Relaxed structures from a DFT study of Pd at the Σ7 (111) twist grain boundary in fcc Cu

They can include metastable forms and reference structures, such as a clean host or a free molecule. Learned potentials proposed many of the starting structures, and made any amorphous part.

A periodic cell (Cu272Pd), relaxed in r2SCAN with the first 42 atoms held:
273
Lattice="10.0342 5.7932 0 -10.0342 5.7932 0 0.9193 1.8469 27.0566" pbc="T T T"
Cu -2.649 2.04 0.041
Cu -4.966 2.892 0.038
Cu 1.723 2.892 0.038
Cu -0.711 3.716 0.015
Cu 5.978 3.716 0.015
Cu -7.898 6.226 0.034
Cu -1.209 6.226 0.034
Cu 5.481 6.226 0.034
Cu -5.994 7.833 0.041
Cu 0.696 7.833 0.041
Cu -1.621 8.685 0.038
Cu 2.634 9.509 0.015
Cu -0.296 1.278 0.087
Cu -3.052 4.601 0.088
Cu 3.637 4.601 0.088
Cu -5.489 5.315 0.107
Cu 1.201 5.315 0.107
Cu 7.89 5.315 0.107
Cu -3.64 7.071 0.087
Cu 3.049 7.071 0.087
Cu 0.293 10.394 0.088
Cu 1.228 2.668 24.914
Cu -2.705 5.989 24.91
Cu 3.984 5.988 24.91
Cu -4.551 7.746 24.891
Cu 2.138 7.746 24.891
Cu 8.828 7.746 24.891
Cu -2.117 8.461 24.914
Cu 4.572 8.461 24.914
Cu 0.64 11.782 24.91
Cu 3.565 3.552 24.982
Cu -0.69 4.374 24.962
Cu -5.063 5.232 24.956
Cu 1.626 5.232 24.956
Cu -6.964 6.836 24.963
Cu -0.274 6.836 24.963
Cu 6.415 6.836 24.963
Cu 0.22 9.345 24.982
Cu 6.91 9.345 24.982
Cu -4.034 10.167 24.962
Cu 2.655 10.167 24.962
Cu -1.718 11.024 24.956
Cu 2.635 1.784 2.119
Cu 0.253 2.63 2.11
Cu -2.136 3.434 2.107
Cu 4.554 3.433 2.108
Cu -4.519 4.265 2.134
Cu 2.171 4.263 2.133
Cu -6.938 5.096 2.115
Cu -0.248 5.096 2.114
Cu 6.442 5.096 2.115
Cu -9.314 5.941 2.128
Cu -2.624 5.941 2.13
Cu 4.067 5.941 2.128
Cu -5.019 6.748 2.133
Cu 1.67 6.749 2.131
Cu 8.36 6.749 2.132
Cu -0.71 7.578 2.119
Cu 5.981 7.579 2.119
Cu -3.092 8.424 2.111
Cu 3.598 8.424 2.11
Cu 1.208 9.227 2.107
Cu -1.175 10.058 2.134
Cu 1.203 1.511 4.18
Cu -1.182 2.337 4.179
Cu -3.569 3.16 4.182
Cu 3.119 3.158 4.182
Cu -5.964 3.994 4.181
Cu 0.725 3.993 4.18
Cu -1.666 4.817 4.179
Cu 5.023 4.817 4.178
Cu -4.052 5.646 4.191
Cu 2.637 5.646 4.184
Cu 9.325 5.647 4.188
Cu -6.445 6.47 4.185
Cu 0.244 6.471 4.183
Cu 6.935 6.471 4.183
Cu -2.142 7.306 4.184
Cu 4.549 7.307 4.179
Cu -4.528 8.129 4.181
Cu 2.161 8.13 4.176
Cu -0.227 8.954 4.182
Cu -2.62 9.787 4.183
Cu 1.676 10.61 4.178
Cu -0.23 1.229 6.246
Cu 1.68 2.879 6.24
Cu -0.708 3.713 6.244
Cu -3.096 4.537 6.246
Cu 3.592 4.535 6.24
Cu -5.486 5.366 6.249
Cu 1.203 5.365 6.241
Cu 7.893 5.367 6.249
Cu -7.877 6.193 6.243
Cu -1.187 6.194 6.244
Cu 5.505 6.194 6.238
Cu -3.574 7.023 6.248
Cu 3.115 7.023 6.236
Cu -5.963 7.846 6.248
Cu 0.724 7.849 6.242
Cu 7.419 7.849 6.245
Cu -1.665 8.678 6.247
Cu 5.027 8.678 6.241
Cu -4.054 9.505 6.245
Cu 2.634 9.507 6.239
Cu 0.243 10.333 6.243
Cu 0.242 2.605 8.307
Cu -2.142 3.432 8.312
Cu 4.544 3.43 8.312
Cu 2.155 4.244 8.293
Cu -4.529 4.254 8.309
Cu -6.918 5.089 8.307
Cu -0.225 5.09 8.307
Cu 6.461 5.09 8.308
Cu -2.619 5.914 8.304
Cu 4.072 5.913 8.287
Cu -5.005 6.742 8.314
Cu 1.681 6.744 8.294
Cu 8.374 6.743 8.313
Cu -7.398 7.564 8.31
Cu -0.708 7.568 8.31
Cu 5.988 7.569 8.301
Cu -3.103 8.401 8.311
Cu 3.588 8.403 8.293
Cu 1.194 9.23 8.301
Cu -1.189 10.049 8.312
Cu 0.723 11.707 8.305
Cu 2.633 5.598 10.315
Cu 4.549 7.3 10.327
Cu 2.142 8.139 10.345
Cu 1.192 1.5 10.362
Cu -1.19 2.331 10.385
Cu -3.576 3.14 10.382
Cu 3.108 3.134 10.382
Cu 0.725 3.977 10.37
Cu -1.65 4.813 10.362
Cu 5.033 4.814 10.36
Cu -4.047 5.619 10.364
Cu -6.424 6.464 10.378
Cu 0.27 6.466 10.377
Cu 6.954 6.465 10.379
Cu -2.151 7.296 10.36
Cu -4.536 8.127 10.387
Cu -0.238 8.933 10.384
Cu -2.621 9.776 10.375
Cu 4.07 9.776 10.37
Cu 1.69 10.606 10.364
Cu -0.706 11.412 10.368
Cu 3.059 6.946 12.26
Cu -3.026 4.494 12.414
Cu 3.652 4.497 12.407
Cu -7.865 6.24 12.391
Cu -1.171 6.247 12.39
Cu 5.498 6.255 12.388
Cu -3.614 6.961 12.406
Cu 9.764 6.957 12.409
Cu 4.989 8.677 12.448
Cu 0.313 10.283 12.416
Cu 1.637 2.875 12.459
Cu -0.68 3.723 12.451
Cu -5.461 5.339 12.455
Cu 1.229 5.33 12.458
Cu 7.911 5.338 12.466
Cu 0.734 7.846 12.481
Cu 7.419 7.845 12.479
Cu -5.964 7.85 12.48
Cu -1.709 8.672 12.454
Cu -4.029 9.524 12.456
Cu 2.665 9.507 12.456
Cu 2.624 2.385 14.605
Cu -1.733 3.254 14.591
Cu 0.678 4.066 14.572
Cu 3.009 4.902 14.646
Cu -3.662 4.964 14.638
Cu -5.509 6.588 14.591
Cu 1.13 6.555 14.598
Cu 7.877 6.582 14.595
Cu -3.085 7.434 14.649
Pd 3.6 7.431 14.567
Cu -0.726 8.181 14.599
Cu 6.014 8.211 14.599
Cu -5.089 9.04 14.59
Cu 1.56 9.075 14.593
Cu -2.646 9.859 14.573
Cu 4.033 9.923 14.575
Cu -0.325 10.754 14.639
Cu 0.261 1.639 14.653
Cu 5.492 5.647 14.664
Cu -1.249 5.672 14.667
Cu 2.099 11.482 14.674
Cu -0.275 2.993 16.678
Cu 2.11 3.792 16.679
Cu -2.197 4.624 16.696
Cu 4.498 4.629 16.693
Cu -6.465 5.469 16.681
Cu 0.216 5.454 16.682
Cu 6.924 5.455 16.681
Cu -4.088 6.303 16.689
Cu 2.594 6.292 16.698
Cu 9.293 6.303 16.694
Cu -8.383 7.115 16.702
Cu -1.694 7.112 16.694
Cu 5.013 7.108 16.708
Cu -5.999 7.947 16.681
Cu 0.69 7.939 16.679
Cu 7.383 7.942 16.684
Cu -3.619 8.789 16.672
Cu 3.064 8.801 16.69
Cu -1.225 9.588 16.669
Cu 5.457 9.591 16.667
Cu 1.149 10.425 16.703
Cu 1.165 2.708 18.75
Cu -3.137 3.53 18.75
Cu 3.554 3.532 18.75
Cu -0.744 4.363 18.75
Cu 5.947 4.364 18.745
Cu -5.038 5.189 18.744
Cu 1.649 5.189 18.748
Cu -0.262 6.843 18.749
Cu -4.564 7.676 18.745
Cu 2.123 7.676 18.748
Cu 8.814 7.676 18.75
Cu -2.179 8.502 18.743
Cu 4.512 8.501 18.745
Cu -1.691 10.981 18.747
Cu -2.653 6.017 18.753
Cu 4.036 6.015 18.754
Cu -6.951 6.845 18.752
Cu 6.43 6.841 18.753
Cu 0.21 9.322 18.75
Cu 2.603 10.16 18.751
Cu 0.691 11.811 18.758
Cu -1.7 3.259 20.814
Cu 0.695 4.093 20.812
Cu -3.606 4.915 20.816
Cu 3.083 4.915 20.817
Cu -1.22 5.74 20.813
Cu 5.469 5.739 20.815
Cu -5.522 6.574 20.81
Cu 1.166 6.574 20.811
Cu 7.857 6.573 20.812
Cu -3.131 7.4 20.806
Cu 3.558 7.4 20.806
Cu 10.247 7.399 20.811
Cu -7.435 8.228 20.816
Cu -0.747 8.227 20.814
Cu 5.943 8.227 20.816
Cu -5.043 9.052 20.812
Cu 1.646 9.053 20.814
Cu -2.65 9.886 20.809
Cu 4.041 9.886 20.811
Cu -0.261 10.707 20.817
Cu 2.126 11.533 20.816
Cu -0.249 2.997 22.864
Cu 2.134 3.827 22.89
Cu -2.165 4.63 22.886
Cu 4.524 4.629 22.886
Cu 0.215 5.475 22.878
Cu 6.905 5.475 22.878
Cu -4.093 6.305 22.864
Cu 2.596 6.305 22.864
Cu -8.387 7.114 22.869
Cu -1.698 7.113 22.869
Cu 4.991 7.113 22.868
Cu -6.01 7.957 22.882
Cu 0.678 7.957 22.882
Cu 7.368 7.957 22.883
Cu -3.592 8.79 22.862
Cu 3.097 8.79 22.862
Cu -1.211 9.62 22.888
Cu 5.479 9.62 22.889
Cu 1.179 10.423 22.888
Cu 3.561 11.268 22.878
Cu -0.748 12.097 22.865

A slab (Cu272Pd), relaxed in r2SCAN with the first 42 atoms held:
273
Lattice="10.0342 5.7932 0 -10.0342 5.7932 0 0 0 37.83" pbc="T T F"
Cu -1.196 1.985 16.758
Cu 1.238 2.7 16.771
Cu -3.12 3.577 16.845
Cu 3.57 3.576 16.845
Cu -7.377 4.401 16.824
Cu -0.688 4.401 16.824
Cu 6.002 4.401 16.824
Cu -5.055 5.263 16.818
Cu 1.634 5.263 16.818
Cu 8.324 5.262 16.818
Cu -9.389 6.02 16.764
Cu -2.7 6.02 16.764
Cu 3.989 6.02 16.764
Cu -6.956 6.858 16.823
Cu -0.267 6.858 16.823
Cu 6.422 6.858 16.823
Cu -4.541 7.778 16.758
Cu 2.148 7.778 16.758
Cu -2.107 8.493 16.771
Cu 4.583 8.493 16.771
Cu 0.225 9.37 16.845
Cu -6.488 5.548 18.933
Cu 0.201 5.548 18.933
Cu 6.891 5.547 18.933
Cu -1.233 1.346 19.019
Cu -3.642 2.269 18.954
Cu 3.047 2.269 18.954
Cu 0.613 3.101 19.006
Cu -1.733 3.868 18.957
Cu 4.956 3.868 18.957
Cu -4.057 4.72 18.957
Cu 2.633 4.72 18.957
Cu -8.827 6.426 19.011
Cu -2.138 6.426 19.011
Cu 4.552 6.426 19.011
Cu -4.577 7.139 19.019
Cu 2.112 7.139 19.019
Cu -0.297 8.062 18.954
Cu -2.732 8.894 19.006
Cu 3.957 8.894 19.006
Cu 1.612 9.661 18.957
Cu -0.712 10.513 18.957
Pd -7.907 5.778 6.407
Cu 0.183 1.669 6.496
Cu -4.076 2.461 6.511
Cu 2.61 2.513 6.497
Cu -1.702 3.303 6.513
Cu 4.997 3.302 6.509
Cu -5.959 4.097 6.497
Cu 0.689 4.131 6.512
Cu -3.597 4.951 6.512
Cu 3.086 4.962 6.511
Cu -1.217 5.778 6.514
Cu 5.472 5.778 6.51
Cu -5.476 6.621 6.497
Cu 1.169 6.596 6.512
Cu 7.854 6.605 6.509
Cu -3.118 7.436 6.511
Cu 3.565 7.429 6.508
Cu -0.744 8.254 6.512
Cu 1.642 9.046 6.497
Cu -2.661 9.913 6.511
Cu -0.303 10.726 6.497
Cu -0.737 0.534 8.544
Cu 1.647 1.37 8.549
Cu -5.999 7.982 8.545
Cu 3.082 8.814 8.544
Cu 1.167 10.46 8.55
Cu -2.65 2.189 8.557
Cu -0.264 3.019 8.555
Cu -4.559 3.844 8.555
Cu 2.128 3.85 8.555
Cu -2.173 4.674 8.56
Cu 4.516 4.673 8.555
Cu -6.467 5.5 8.55
Cu 0.215 5.501 8.56
Cu 6.905 5.501 8.556
Cu -4.082 6.329 8.554
Cu 2.605 6.331 8.555
Cu -1.695 7.156 8.559
Cu 4.994 7.157 8.554
Cu 0.692 7.981 8.556
Cu -3.61 8.81 8.555
Cu -1.221 9.638 8.555
Cu -1.216 1.91 10.607
Cu 1.174 2.738 10.607
Cu -3.128 3.566 10.615
Cu 3.562 3.565 10.61
Cu -7.427 4.394 10.609
Cu -0.738 4.393 10.615
Cu 5.952 4.395 10.612
Cu -5.041 5.225 10.609
Cu 1.653 5.224 10.612
Cu 8.343 5.225 10.608
Cu -9.339 6.049 10.607
Cu -2.65 6.05 10.612
Cu 4.041 6.048 10.61
Cu -6.952 6.878 10.609
Cu -0.262 6.878 10.615
Cu 6.426 6.878 10.612
Cu -4.564 7.705 10.607
Cu 2.129 7.707 10.607
Cu -2.172 8.535 10.611
Cu 4.516 8.535 10.607
Cu 0.219 9.363 10.61
Cu 0.22 1.64 12.667
Cu -4.084 2.47 12.676
Cu 2.607 2.47 12.677
Cu -1.691 3.292 12.676
Cu 4.999 3.293 12.675
Cu -5.986 4.126 12.673
Cu 0.704 4.125 12.672
Cu -3.601 4.951 12.676
Cu 3.091 4.95 12.676
Cu -7.902 5.774 12.671
Cu -1.213 5.774 12.676
Cu 5.476 5.774 12.675
Cu -5.517 6.609 12.673
Cu 1.173 6.61 12.672
Cu 7.861 6.609 12.672
Cu -3.125 7.434 12.666
Cu 3.565 7.434 12.666
Cu -0.737 8.265 12.676
Cu 1.654 9.086 12.676
Cu -2.641 9.921 12.672
Cu -0.254 10.745 12.676
Cu -0.742 0.544 14.724
Cu 1.656 1.351 14.726
Cu -2.658 2.195 14.745
Cu -0.239 3.027 14.725
Cu -4.546 3.859 14.749
Cu 2.144 3.859 14.749
Cu -2.158 4.66 14.746
Cu 4.532 4.66 14.746
Cu -6.467 5.505 14.737
Cu 0.224 5.505 14.738
Cu 6.913 5.505 14.738
Cu -4.086 6.337 14.724
Cu 2.603 6.337 14.723
Cu -1.689 7.145 14.726
Cu 5.001 7.145 14.727
Cu -6.002 7.988 14.746
Cu 0.687 7.988 14.746
Cu -3.584 8.82 14.723
Cu 3.105 8.82 14.724
Cu -1.201 9.653 14.749
Cu 1.187 10.454 14.745
Cu -3.145 3.612 21.041
Cu 3.545 3.611 21.041
Cu -5.528 4.454 21.031
Cu 1.161 4.454 21.031
Cu -7.916 5.258 21.03
Cu -1.226 5.258 21.03
Cu 5.463 5.258 21.03
Cu -6.028 6.921 21.034
Cu 0.661 6.921 21.034
Cu 7.35 6.921 21.034
Cu 0.2 9.405 21.04
Cu -2.183 10.247 21.031
Cu -0.266 0.297 21.054
Cu 1.631 1.973 21.053
Cu -0.767 2.779 21.053
Cu -3.611 6.09 21.055
Cu 3.078 6.09 21.054
Cu -1.714 7.766 21.053
Cu 4.975 7.766 21.053
Cu -4.111 8.572 21.053
Cu 2.578 8.572 21.053
Cu 0.197 1.678 23.114
Cu -2.196 2.503 23.108
Cu -4.581 3.338 23.108
Cu 2.108 3.338 23.108
Cu -6.967 4.16 23.104
Cu -0.278 4.16 23.104
Cu 6.411 4.16 23.104
Cu -2.665 4.986 23.108
Cu 4.024 4.986 23.108
Cu -5.06 5.818 23.105
Cu 1.63 5.819 23.105
Cu 8.319 5.819 23.105
Cu -7.451 6.642 23.104
Cu -0.762 6.642 23.104
Cu 5.928 6.642 23.105
Cu -3.148 7.471 23.114
Cu 3.541 7.471 23.114
Cu -5.541 8.296 23.108
Cu 1.149 8.296 23.108
Cu -1.236 9.131 23.108
Cu 0.679 10.779 23.108
Cu -1.239 1.399 25.175
Cu -3.628 2.227 25.173
Cu 3.061 2.227 25.173
Cu 0.674 3.055 25.175
Cu -1.715 3.881 25.173
Cu 4.975 3.881 25.173
Cu -4.104 4.711 25.173
Cu 2.585 4.711 25.173
Cu -6.494 5.537 25.171
Cu 0.196 5.537 25.171
Cu 6.885 5.537 25.171
Cu -8.883 6.364 25.175
Cu -2.193 6.364 25.175
Cu 4.496 6.364 25.175
Cu -4.583 7.192 25.175
Cu 2.106 7.192 25.175
Cu -0.284 8.02 25.173
Cu -2.671 8.848 25.175
Cu 4.019 8.848 25.175
Cu 1.63 9.674 25.173
Cu -0.759 10.504 25.173
Cu -0.286 0.293 27.239
Cu 1.625 1.948 27.239
Cu -0.764 2.776 27.239
Cu -3.153 3.604 27.238
Cu 3.537 3.604 27.238
Cu -5.542 4.432 27.238
Cu 1.147 4.432 27.238
Cu -7.931 5.258 27.238
Cu -1.241 5.258 27.238
Cu 5.448 5.258 27.238
Cu -3.631 6.087 27.24
Cu 3.059 6.087 27.24
Cu -6.02 6.914 27.238
Cu 0.669 6.914 27.238
Cu 7.359 6.914 27.238
Cu -1.72 7.741 27.239
Cu 4.97 7.742 27.239
Cu -4.108 8.569 27.239
Cu 2.581 8.569 27.239
Cu 0.192 9.397 27.238
Cu -2.197 10.225 27.238
Cu 0.194 1.667 29.299
Cu -2.196 2.495 29.297
Cu -4.585 3.323 29.297
Cu 2.105 3.323 29.297
Cu -6.974 4.15 29.298
Cu -0.284 4.15 29.298
Cu 6.405 4.15 29.298
Cu -2.673 4.977 29.297
Cu 4.016 4.978 29.297
Cu -5.063 5.805 29.298
Cu 1.627 5.805 29.298
Cu 8.316 5.805 29.298
Cu -7.452 6.633 29.298
Cu -0.762 6.632 29.298
Cu 5.927 6.632 29.298
Cu -3.151 7.46 29.299
Cu 3.538 7.46 29.299
Cu -5.54 8.288 29.297
Cu 1.149 8.288 29.297
Cu -1.24 9.116 29.297
Cu 0.672 10.771 29.297
Cu -1.238 1.39 31.34
Cu -3.627 2.218 31.339
Cu 3.062 2.218 31.34
Cu 0.673 3.045 31.34
Cu -1.716 3.873 31.34
Cu 4.974 3.873 31.34
Cu -4.105 4.701 31.34
Cu 2.585 4.7 31.34
Cu -6.494 5.528 31.34
Cu 0.195 5.528 31.34
Cu 6.885 5.528 31.34
Cu -8.883 6.356 31.34
Cu -2.193 6.356 31.34
Cu 4.496 6.356 31.34
Cu -4.583 7.183 31.34
Cu 2.107 7.183 31.34
Cu -0.282 8.011 31.34
Cu -2.671 8.839 31.34
Cu 4.018 8.839 31.34
Cu 1.629 9.666 31.34
Cu -0.76 10.494 31.34

A slab (Cu272Pd), relaxed in r2SCAN with the first 42 atoms held:
273
Lattice="10.0342 5.7932 0 -10.0342 5.7932 0 0 0 37.83" pbc="T T F"
Cu -1.196 1.985 16.758
Cu 1.238 2.7 16.771
Cu -3.12 3.577 16.845
Cu 3.57 3.576 16.845
Cu -7.377 4.401 16.824
Cu -0.688 4.401 16.824
Cu 6.002 4.401 16.824
Cu -5.055 5.263 16.818
Cu 1.634 5.263 16.818
Cu 8.324 5.262 16.818
Cu -9.389 6.02 16.764
Cu -2.7 6.02 16.764
Cu 3.989 6.02 16.764
Cu -6.956 6.858 16.823
Cu -0.267 6.858 16.823
Cu 6.422 6.858 16.823
Cu -4.541 7.778 16.758
Cu 2.148 7.778 16.758
Cu -2.107 8.493 16.771
Cu 4.583 8.493 16.771
Cu 0.225 9.37 16.845
Cu -6.488 5.548 18.933
Cu 0.201 5.548 18.933
Cu 6.891 5.547 18.933
Cu -1.233 1.346 19.019
Cu -3.642 2.269 18.954
Cu 3.047 2.269 18.954
Cu 0.613 3.101 19.006
Cu -1.733 3.868 18.957
Cu 4.956 3.868 18.957
Cu -4.057 4.72 18.957
Cu 2.633 4.72 18.957
Cu -8.827 6.426 19.011
Cu -2.138 6.426 19.011
Cu 4.552 6.426 19.011
Cu -4.577 7.139 19.019
Cu 2.112 7.139 19.019
Cu -0.297 8.062 18.954
Cu -2.732 8.894 19.006
Cu 3.957 8.894 19.006
Cu 1.612 9.661 18.957
Cu -0.712 10.513 18.957
Cu 0.215 1.637 6.509
Cu -4.085 2.465 6.511
Cu 2.604 2.465 6.51
Cu -1.696 3.292 6.51
Cu 4.993 3.292 6.51
Cu -5.996 4.12 6.511
Cu 0.693 4.12 6.511
Cu -3.607 4.947 6.51
Cu 3.082 4.947 6.51
Cu -7.908 5.775 6.511
Cu -1.218 5.775 6.511
Cu 5.471 5.775 6.511
Cu -5.519 6.603 6.511
Cu 1.171 6.603 6.511
Cu 7.86 6.603 6.51
Cu -3.129 7.43 6.509
Cu 3.56 7.43 6.51
Cu -0.74 8.258 6.51
Cu 1.648 9.086 6.511
Cu -2.652 9.913 6.51
Cu -0.263 10.741 6.51
Cu -0.741 0.532 8.552
Cu 1.648 1.36 8.553
Cu -2.653 2.187 8.554
Cu -0.263 3.014 8.553
Cu -4.563 3.843 8.554
Cu 2.126 3.842 8.554
Cu -2.174 4.669 8.554
Cu 4.515 4.669 8.554
Cu -6.475 5.498 8.555
Cu 0.215 5.497 8.554
Cu 6.904 5.497 8.554
Cu -4.085 6.325 8.552
Cu 2.604 6.325 8.552
Cu -1.697 7.153 8.552
Cu 4.993 7.153 8.553
Cu -5.997 7.98 8.554
Cu 0.692 7.98 8.554
Cu -3.608 8.808 8.552
Cu 3.081 8.808 8.553
Cu -1.218 9.636 8.554
Cu 1.17 10.463 8.554
Cu -1.217 1.91 10.608
Cu 1.173 2.738 10.609
Cu -3.128 3.565 10.612
Cu 3.562 3.565 10.612
Cu -7.428 4.391 10.611
Cu -0.738 4.391 10.611
Cu 5.951 4.391 10.611
Cu -5.038 5.222 10.611
Cu 1.651 5.221 10.611
Cu 8.341 5.221 10.611
Cu -9.339 6.047 10.609
Cu -2.65 6.047 10.608
Cu 4.04 6.047 10.609
Cu -6.952 6.876 10.611
Cu -0.263 6.875 10.611
Cu 6.427 6.875 10.611
Cu -4.562 7.703 10.608
Cu 2.127 7.703 10.608
Cu -2.172 8.531 10.609
Cu 4.517 8.531 10.609
Cu 0.217 9.358 10.613
Cu 0.22 1.639 12.667
Cu -4.083 2.469 12.677
Cu 2.606 2.469 12.677
Cu -1.692 3.291 12.676
Cu 4.998 3.292 12.676
Cu -5.987 4.125 12.673
Cu 0.702 4.125 12.673
Cu -3.6 4.95 12.677
Cu 3.09 4.95 12.677
Cu -7.903 5.773 12.673
Cu -1.214 5.773 12.673
Cu 5.476 5.772 12.673
Cu -5.518 6.608 12.673
Cu 1.171 6.607 12.673
Cu 7.861 6.607 12.673
Cu -3.125 7.432 12.666
Cu 3.565 7.432 12.667
Cu -0.738 8.262 12.677
Cu 1.653 9.085 12.676
Cu -2.642 9.918 12.673
Cu -0.255 10.743 12.677
Cu -0.742 0.543 14.724
Cu 1.656 1.351 14.726
Cu -2.658 2.194 14.746
Cu -0.24 3.026 14.724
Cu -4.546 3.858 14.748
Cu 2.143 3.858 14.748
Cu -2.159 4.66 14.746
Cu 4.531 4.66 14.746
Cu -6.467 5.504 14.738
Cu 0.222 5.504 14.738
Cu 6.912 5.504 14.738
Cu -4.087 6.336 14.724
Cu 2.603 6.336 14.724
Cu -1.689 7.144 14.727
Cu 5.001 7.144 14.726
Cu -6.003 7.987 14.746
Cu 0.687 7.987 14.746
Cu -3.585 8.819 14.724
Cu 3.105 8.819 14.724
Cu -1.202 9.651 14.748
Cu 1.186 10.453 14.746
Cu -3.145 3.609 21.04
Cu 3.544 3.61 21.042
Cu -5.528 4.454 21.031
Cu 1.161 4.452 21.033
Cu -7.916 5.257 21.03
Cu -1.226 5.256 21.029
Cu 5.462 5.257 21.03
Cu -6.029 6.92 21.035
Cu 0.661 6.92 21.034
Cu 7.349 6.92 21.033
Cu 0.2 9.404 21.04
Cu -2.184 10.246 21.03
Cu -0.267 0.296 21.054
Cu 1.631 1.972 21.055
Cu -0.767 2.778 21.054
Cu -3.611 6.088 21.054
Cu 3.078 6.088 21.056
Cu -1.714 7.765 21.052
Cu 4.974 7.765 21.053
Cu -4.112 8.571 21.052
Cu 2.578 8.571 21.052
Cu 0.196 1.676 23.116
Cu -2.197 2.499 23.108
Cu -4.582 3.336 23.106
Cu 2.108 3.335 23.111
Cu -6.967 4.159 23.102
Cu -0.279 4.158 23.106
Cu 6.409 4.158 23.102
Cu -2.666 4.981 23.106
Cu 4.023 4.983 23.11
Cu -5.059 5.817 23.106
Cu 1.629 5.816 23.107
Cu 8.318 5.817 23.103
Cu -7.452 6.64 23.107
Cu -0.762 6.638 23.102
Cu 5.925 6.64 23.103
Cu -3.149 7.468 23.112
Cu 3.539 7.47 23.115
Cu -5.542 8.294 23.11
Cu 1.148 8.294 23.105
Cu -1.237 9.129 23.105
Cu 0.679 10.778 23.106
Cu -1.24 1.394 25.177
Cu -3.631 2.224 25.171
Cu 3.06 2.223 25.177
Cu 0.672 3.052 25.179
Cu -1.716 3.874 25.173
Cu 4.973 3.877 25.177
Cu -4.106 4.706 25.172
Cu 2.584 4.707 25.177
Cu -6.493 5.536 25.172
Cu 0.194 5.534 25.175
Cu 6.879 5.537 25.166
Cu -8.885 6.361 25.179
Cu -2.196 6.355 25.169
Cu 4.491 6.362 25.176
Cu -4.583 7.19 25.178
Cu 2.103 7.19 25.177
Cu -0.284 8.015 25.166
Cu -2.675 8.845 25.168
Cu 4.018 8.845 25.173
Cu 1.634 9.673 25.167
Cu -0.761 10.503 25.167
Cu -0.288 0.286 27.246
Cu 1.624 1.943 27.246
Cu -0.765 2.766 27.243
Cu -3.155 3.598 27.237
Cu 3.534 3.599 27.244
Cu -5.542 4.427 27.237
Cu 1.146 4.426 27.245
Cu -1.242 5.245 27.239
Cu -7.925 5.258 27.24
Cu 5.439 5.257 27.24
Cu -3.635 6.077 27.239
Cu 3.053 6.083 27.243
Cu -6.018 6.912 27.242
Cu 0.665 6.91 27.245
Cu 7.354 6.914 27.238
Cu -1.728 7.716 27.213
Cu 4.968 7.738 27.239
Cu -4.108 8.566 27.246
Cu 2.585 8.565 27.239
Cu 0.211 9.396 27.211
Cu -2.213 10.236 27.213
Cu 0.197 1.668 29.308
Cu -2.197 2.497 29.302
Cu -4.585 3.318 29.299
Cu 2.105 3.317 29.307
Cu -6.967 4.145 29.301
Cu -0.282 4.138 29.305
Cu 6.367 4.158 29.31
Cu -2.677 4.967 29.3
Cu 4.009 4.974 29.305
Cu -5.069 5.797 29.302
Cu 1.629 5.794 29.307
Cu 8.309 5.841 29.309
Cu -7.447 6.633 29.306
Cu -0.754 6.588 29.309
Cu 5.924 6.634 29.301
Cu -3.183 7.43 29.31
Cu 3.544 7.453 29.303
Cu -5.547 8.283 29.307
Cu 1.186 8.268 29.308
Pd -1.24 9.111 29.325
Cu 0.702 10.793 29.309
Cu -3.627 2.214 31.343
Cu -1.716 3.874 31.347
Cu -4.106 4.695 31.344
Cu -6.499 5.52 31.347
Cu 4.5 6.348 31.347
Cu 4.019 8.833 31.344
Cu -1.238 1.397 31.358
Cu 3.06 2.213 31.353
Cu 0.675 3.042 31.354
Cu 4.964 3.867 31.36
Cu 2.585 4.694 31.353
Cu 0.201 5.516 31.36
Cu 6.884 5.526 31.351
Cu -2.195 6.349 31.351
Cu -8.88 6.359 31.361
Cu -4.593 7.173 31.358
Cu 2.116 7.172 31.358
Cu -0.257 7.979 31.401
Cu -2.708 8.826 31.403
Cu 1.631 9.661 31.351
Cu -0.749 10.525 31.403
